Computed values

fluorite-type silicon(IV) oxide was studied in PET-MAD-S 1.6 (machine-learned potential), where its energy per atom referenced to the C2/c structure equals 1340 meV atom⁻¹.